Computed values

When CH3CH2C(O)CHCHCHCH adsorbed on the Mo(110) surface is calculated with r2SCAN+rVV10//rev-vdW-DF2 (remark: the same calculation in rev-vdW-DF2 missed its lab check), the formation energy (against CH4(g), H2O(g) and H2(g)) is 4.34 eV.

We ran r2SCAN ΔSCF on r2SCAN+rVV10 geometries on a Cl atom (bonded to Mo, and to Ru of the surface; one of 4 alike) of intact adsorbed MoCl5 on clean RuAl(110) (adsorbate coverage of 1.00 per nm²) (remark: its lab check passed, but had no case like this; at best metastable, as a reacted form is lower) and found that its core-level Cl 2p3/2 binding energy (from the Fermi level, calibrated to one measured line) is 198.24 eV.